First-principles data

* C (space group Fd-3m), vacancy–silicon complex (V(C)–Si(C)), charge +1, spin 1/2, about C2h symmetry, nucleus: C with 4 C at 1.53 to 1.54 Å, 4.44 Å from the atom with the most spin, mean of 4 alike: r2SCAN on HSE06 geometries (remark: in a test radical the isotropic part was over 25% off the all-electron value) A_iso(¹³C) 3.23 MHz, ¹³C anisotropic hyperfine parameter b (A∥ = a + 2b) 0.92 MHz
* 3C-SiC (space group F-43m), carbon–boron complex (C(Si)–B(Si)), 3C polytype, charge 0, spin 1/2, about Cs symmetry, nucleus: C with 1 B at 1.64 Å and 3 Si at 1.90 to 1.91 Å, 3.18 Å from the atom with the most spin, mean of 2 alike: HSE06 A_iso(¹³C) 8.83 MHz, ¹³C anisotropic hyperfine parameter b (A∥ = a + 2b) 2.92 MHz, Voronoi atomic spin population ρ 0.025 electrons, s contribution to the site's PAW-sphere spin magnetisation 0.002 electrons, p-projected spin magnetization within the atom's PAW sphere 0.014 electrons